When Sn diffusion by exchange with a vacancy in V$_2$AlC (P6$_3$/mmc, no. 194) (occupying the Al lattice site, associated with a missing Al atom) is calculated with optB86b-vdW on r2SCAN geometries (remark: the same calculation in r2SCAN missed its lab check), the activation energy of diffusion at a fixed vacancy concentration is 0.44 eV.

We ran transition-state theory with Eckart tunneling on PBE0-D3(BJ)//ωB97X-D3(BJ) on the gas-phase protolysis Ti(CH3)Cl3 + (CH3)2NNH2 → Ti(CH3N(CH3)NH)(CH3)Cl2 + HCl (remark: the same calculation in ωB97M-V missed its lab check on rates) and found that its log10 of the rate constant in cm³ molecule⁻¹ s⁻¹ (100 °C, high-pressure limit) is -17.8, its log10 of the rate constant in cm³ molecule⁻¹ s⁻¹ (200 °C, high-pressure limit) is -17.4, its log10 of the rate constant in cm³ molecule⁻¹ s⁻¹ (300 °C, high-pressure limit) is -17.1 and its log10 of the rate constant in cm³ molecule⁻¹ s⁻¹ (400 °C, high-pressure limit) is -16.8.

We ran r2SCAN on HSE06 geometries on a vacancy–Hf defect pair (VO–HfLa) in hexagonal La$_2$O$_3$ (P$\bar{3}$m1, no. 164) (charge -3, spin 1, on the O site with 4 La at a mean 2.39 Å, about Cs symmetry, nucleus: La with 6 O at 2.40 to 3.03 Å, 3.69 Å from the atom with the most spin, mean of 2 alike) (remark: the ground state is unsure) and found that its net spin on the atom (in its Voronoi cell) is 0.337 electrons.

We ran rev-vdW-DF2 on the reaction AlH3(N(CH3)3)* → AlH3* + N(CH3)3* on Al/Sc-terminated Al3Sc(111) precovered with 2.5 (MeCp) per nm² (2.03 nm² cell) (remark: this method missed its lab check on clean surfaces' barriers; the surface itself rearranges; the layer rearranges into a higher form than its reference, and a lower one may exist; it may split as it lands; may include a further rebuilding of the surface) and found that its activation barrier from the adsorbed reactant is 0.55 eV.

We ran PBE0-D3(BJ)/SMD//B3LYP-D4 on the aqueous cleavage of the Si-O bond of SiF-O at a bridgehead of the cage Si(OSiH2O)3SiH (a cluster model of SiO2) by HF (plus 3 explicit H2O, etchant conc. 1 M, proceeding associatively) (remark: this method missed its lab check) and found that its Gibbs energy barrier at 25 °C (largest rise from the reactants or any minimum reached first) is 60.4 kJ/mol and its log10 of the Eyring rate per bond in s⁻¹ (25 °C, 1 mol/L of etchant) is 2.2.

We ran HSE06 on an O vacancy in amorphous In-Ga-Zn oxide (In:Ga:Zn = 2:1:1) (mean over 6 sites with 3 In + 1 Zn around the O site) (remark: a learned potential made the glass; not checked against measurements; the RPA puts such levels lower in energy; some of its traps are shallow in r2SCAN, and may ionise in a larger cell) and found that its transition level below conduction band (+2/0) is -0.37 eV.

When the recoil ejection of O from the surface of pristine Ge(100) in the p(2×2) buckled-dimer reconstruction after an uptake of 0.8 O atoms nm⁻² (primary knock-on atom O in the topmost position, 2 O–Ge bonds to the slab, directed along the normal toward vacuum, 1.28 nm² cell, 0 K) is calculated with r2SCAN molecular dynamics (remark: not checked against measurements), the outward kinetic energy left to the O once it has escaped (estimated after a recoil of 7.036 eV) is 0.42 eV and the outward kinetic energy left to the O once it has escaped (estimated after a recoil of 8.885 eV) is 2.54 eV.

We ran r2SCAN on an O atom (bonded to 1 In and 2 Ga; 2.50 Å from the defect) at an O vacancy holding one H (charge -1; as H on metal; the missing O was bonded to 2 In and 1 Ga; nearest metals Ga at 1.5 Å, In at 1.8 Å, In at 2.3 Å, Ga at 3.0 Å and Ga at 3.3 Å) in amorphous In-Ga-O with In:Ga = 1:1 (remark: not checked against measurements; a learned potential made the glass; it may ionize in a larger cell; metals trap two of the electrons, and in HSE06 such forms are almost never as stable as charge +1; without the cell's charged background, about 0.2 eV higher per unit of positive charge; with the core hole its sign may differ) and found that its initial-state O 1s binding-energy shift (relative to its element's mean in the defect-free film) is 0.17 eV and its initial-state O 1s binding-energy shift (relative to the same atom without the defect) is 0.10 eV.

We ran LC-ωPBE-D3(BJ)/SMD//B3LYP-D4 on the reaction of Zr(OH)$_3$-NHZr(OH)$_3$ (a model cluster for the oxidized zirconium nitride surface) with H$_2$O$_2$ in water that breaks the Zr–N bond without O–O cleavage (explicit solvation by 3 further H2O, 1 mol dm⁻³ etchant, mechanism in which the metal first coordinates the new ligand) (remark: this method missed its lab check; the change with temperature is unreliable; the metal has fewer neighbors than in many solids, so may react far more easily than its film; the metal may hold too few waters; ωB97M-V's barriers on metals are below measured ones; forms with a further bridge, which can be much lower, were left out) and found that its log10 of the Eyring rate per bond in s⁻¹ (80 °C, 1 mol/L of etchant) is 3.7.

We ran RPBE on r2SCAN geometries on Be diffusion by exchange with a vacancy in VN (P$\bar{6}$m2, no. 187) (occupying the V lattice site, associated with a missing V atom) (remark: the same calculation in r2SCAN missed its lab check; a structure wasn't relaxed in its final electronic state) and found that its activation energy of diffusion at a fixed vacancy concentration is 1.33 eV.

We ran r2SCAN with a full core hole on a hydroxyl's O at interstitial H (charge +1) in low-density a-InGaZnO$_4$ (ρ = 4.75 g/cm³) (remark: such values missed their lab check; a learned potential made the glass; some sites aren't minima in HSE06; some sites include a lasting rearrangement of the glass) and found that its shift of the onset of the O K-edge absorption (relative to the same atom without the defect, mean over 33 sites) is 1.94 eV, its shift of the onset of the O K-edge absorption (relative to the same atom without the defect, lowest of 33 sites) is 1.10 eV, its shift of the onset of the O K-edge absorption (relative to the same atom without the defect, highest of 33 sites) is 2.60 eV, its scatter (1σ) of the shift of the onset of the O K-edge absorption (over 33 sites) is 0.42 eV, its shift of the onset of the O K-edge absorption (relative to the same atom without the defect, mean over the 4 sites where it's bonded to 1 Ga and 1 Zn) is 1.65 eV and its shift of the onset of the O K-edge absorption (relative to the same atom without the defect, mean over the 4 sites where it's bonded to 2 In) is 1.85 eV.

When C-substituted AlP (F-43m, 1.56% C occupancy on the Al site, 3.8×10²⁰ cm⁻³) (ordered doping, neutral -43m-symmetry centers, lattice parameters constrained to those of the undoped r2SCAN crystal) is calculated with r2SCAN (remark: not checked against measurements), the mean nearest-neighbor distance of C is 2.043 Å, the displacement of C from the lattice site is 0.00 Å, the magnetic moment per dopant is 0.81 μB and the mean nearest-neighbor distance of the replaced atom in the undoped host is 2.372 Å.

We ran transition-state theory on PBEsol on a single Mg atom adsorbed at a close-packed step of Nb(110) (remark: the same calculation in r2SCAN+rVV10 missed its lab check on barriers) and found that its rate per path of hopping on the terrace (25 °C) is 4.9e+10 s⁻¹.

We ran HISS on O interstitial in amorphous In-Ga-Zn-O (In:Ga:Zn = 3:1:1) (site hosting a peroxo group at defect charge 0, one O having In neighbors at 2.23 and 2.26 Å, its partner In at 2.08 Å and Ga at 2.14 Å) (remark: a learned potential made the glass; not checked against measurements, and a related check on crystals missed; a single hole may be bound too weakly; one site in one model; includes a lasting rearrangement of the glass) and found that its transition level below conduction band (0/-1) is 0.17 eV, its transition level below conduction band (-1/-2) is 1.47 eV and its transition level above valence band (-1/-2) is 1.83 eV.

We ran HSE06-D3(BJ)//r2SCAN+rVV10 on the reaction Sn* + 4 F* + 4 HI(g) → Sn vacancy + SnI4(g) + 4 HF(g) at a top Sn atom (originally bonded to 5 O and 1 F) on rutile-structured SnO$_2$(110) after surface fluorination to 9.3 F/nm² (surface area of 1.29 nm² per cell) (remark: r2SCAN+rVV10 missed its lab check on which materials etch; sensitive to the slab's thickness) and found that its overall reaction energy per atom removed is 2.60 eV.

When the reaction In (second layer) + Ge (top layer) → In (top layer) + Ge (second layer) (direct exchange between the top two layers; the two bonded atoms swap places directly, with no adatom or vacancy to help) on clean Ge(001)-2×1 (2.56 nm² cell) is calculated with transition-state theory on RPBE//r2SCAN+rVV10 (remark: not checked against measurements; the reference surface relaxed to a lower form), the log10 of the rate constant of crossing the barrier in s⁻¹ (300 °C) is 9.8, the log10 of the rate constant of crossing the barrier in s⁻¹ (400 °C) is 10.3 and the log10 of the rate constant of crossing the barrier in s⁻¹ (500 °C) is 10.7.

When a Si–Ge defect pair (SiAl–GeAl) in alpha-Al$_2$O$_3$ (q = -1, S = 1/2, approximately C3 symmetry) is calculated with PBEsol on HSE06 geometries (remark: this charge is never the stable one), the net spin on all the Al atoms is 0.09 electrons, the net spin on all the Ge atoms is 0.52 electrons, the net spin on all the O atoms is 0.39 electrons and the net spin on all the Si atoms is 0.00 electrons.

When the aqueous-phase deprotonation step [SnCl$_2$(H$_2$O)] → [SnCl$_2$(OH)]⁻ + H⁺ is calculated with PBE0-D3(BJ)/SMD//B3LYP-D4 with no outer waters and a literature proton hydration energy (remark: the same calculation in ωB97M-V/SMD missed its lab check; the method's mean absolute error on like measurements is 4.1 log units), the pKa at 25 °C is 5.2.

When a H–vacancy defect pair (H$_{i}$–V$_{B}$) in cubic BAs (charge -2, nearly C3v symmetry, local vibrational mode: the only one, mainly a stretch of As-H) is calculated with RPBE at r2SCAN's lattice (remark: the structure may be metastable in r2SCAN; may depend on the cell's size and k-points), the harmonic wavenumber is 1928 cm-1.

When an O atom (bonded to 1 In and 2 Ga; 3.11 Å from the defect) at an O vacancy (charge 0; the missing O was bonded to 2 In and 1 Ga; nearest metals Ga at 1.6 Å, In at 1.9 Å, In at 2.6 Å, Ga at 3.1 Å and In at 3.6 Å) in amorphous In-Ga-O with In:Ga = 2:1 is calculated with HSE06 on r2SCAN geometries (remark: such values missed their lab check; a learned potential made the glass), the quadrupole coupling C_Q of ¹⁷O is 4.94 MHz.

We ran r2SCAN on HSE06 geometries on Ni substituting for Si (NiSi) in sinoite (Si$_2$N$_2$O) (charge -2, spin 1, about C1 symmetry, nucleus: N with 2 Si at 1.65 Å and 1 Ni at 1.95 Å, 1.95 Å from the atom with the most spin, mean of 2 alike) (remark: in a test radical the isotropic part was over 25% off the all-electron value) and found that its isotropic ¹⁴N hyperfine coupling a is 12.9 MHz and its axial ¹⁴N hyperfine coupling b (A∥ = a + 2b) is 1.93 MHz.

When a C atom (bonded to 1 O at 1.44 Å and 3 Si at 1.90 to 1.93 Å; 2.5 Å from the defect's centre; 0.1 Å into the 4H-SiC from the interface) at interstitial H (charge +1; 2.1 Å into the 4H-SiC from the interface) in a stack of SiO$_2$/4H-SiC(1$\bar{1}$00) stack is calculated with PBEsol ΔSCF on HSE06 geometries (remark: atoms' shifts narrowly missed their lab check; one small model of the interface), the core-level C 1s binding-energy shift (relative to the same atom without the defect) is 0.99 eV, the initial-state part of the C 1s shift (relative to the same atom without the defect) is 1.07 eV and the final-state (screening) part of the C 1s shift (relative to the same atom without the defect) is -0.08 eV.

We ran RPBE//r2SCAN+rVV10 on the reaction Si2H6(g) → SiH3* + SiH3* (dissociative adsorption; SiH3 goes to the Ga atom and SiH3 to the As atom) at two bonded surface atoms (bare Ga and bare As) on clean GaAs(111)A-(2×2) surface (A = 1.66 nm² per surface cell) (remark: r2SCAN+rVV10 missed its lab check on barriers) and found that its activation barrier (from the adsorbed state) is 1.83 eV, its transition-state energy (relative to the separated reactants) is 2.10 eV, its reverse barrier is 1.53 eV and its overall barrier (largest rise from any state to a later one) is 2.10 eV.

When the etch step (*N)2(*NH)SiF + FNO(g) → (*N)2SiF2 + *NH(NO) (FNO breaking the Si-N back bond (to *NH)) on β-Si3N4(0001) with 6.0 F and 6.0 NH per nm² (1.50 nm² cell) is calculated with transition-state theory on rev-vdW-DF2//r2SCAN+rVV10 (remark: r2SCAN+rVV10 missed its lab check on barriers; a lower path may exist), the log10 of the rate of crossing the barrier in s⁻¹ (from the gas at 1 Torr, per free site, 25 °C) is -17.2, the log10 of the rate of crossing the barrier in s⁻¹ (from the gas at 1 Torr, per free site, 250 °C) is -9.7, the log10 of the rate of crossing the barrier in s⁻¹ (from the gas at 1 Torr, per free site, 600 °C) is -5.6, the log10 of the rate constant of crossing the barrier in s⁻¹ (from the adsorbed state, 25 °C) is -11.2, the log10 of the rate constant of crossing the barrier in s⁻¹ (from the adsorbed state, 250 °C) is -2.0 and the log10 of the rate constant of crossing the barrier in s⁻¹ (from the adsorbed state, 600 °C) is 2.8.